compound & space group & functional & L* value & a* value & CIELAB b* (+ yellow, − blue) & chroma in the CIE L*a*b* colour space \\
\hline
Sr2Pd3Bi & R-3m & DFT-r2SCAN & 81 & -2 & 7 & 7 \\
Al3Co & Pnma & DFT-r2SCAN & 74 & 0.00 & -2 & 2 \\
Zn9AuRu2 & P4/mmm & DFT-r2SCAN & 80 & 1 & 6 & 6 \\
TaRu2Au & P4/mmm & DFT-r2SCAN & 83 & -2 & -1 & 2 \\
Ca2Pd2In & Cmmm & DFT-r2SCAN & 80 & 0.00 & 6 & 6 \\
AuSr2Ge2 & C2/m & DFT-r2SCAN & 70 & -2 & -5 & 6 \\
Mn2AlO6 & P-31m & r2SCAN+U & 53 & -5 & -5 & 7 \\
In11Sr3 & Immm & DFT-r2SCAN & 85 & -2 & -2 & 2 \\
Cu15Pd2La2 & R-3m & DFT-r2SCAN & 80 & 1 & -2 & 3 \\
Pd5ZrSi & P4/mmm & DFT-r2SCAN & 81 & -2 & -2 & 3 \\
Al2MoV5 & I4/mmm & DFT-r2SCAN & 81 & 5 & 3 & 5 \\
Ga2FeNb6 & P-62m & DFT-r2SCAN & 79 & 1 & 2 & 2 \\
Ni2YCaSi4 & Amm2 & DFT-r2SCAN & 72 & 0.00 & 1 & 1 \\
Zn2BaGe2 & I4/mmm & DFT-r2SCAN & 80 & 1 & 7 & 7 \\
Sn3CuCa2 & Pmm2 & DFT-r2SCAN & 76 & -5 & 2 & 6 \\
Mg11Y3 & Immm & DFT-r2SCAN & 82 & -1 & 0.00 & 1 \\